Calculated properties

WC predicts that CaCdAsI (Pmm2) (at the lattice parameters of CaMgAsI) has a CBM effective mass of 0.20 m₀.
PBE predicts that Mg2ScTaO6 (Pmm2) has a CBM effective mass of 0.48 m₀.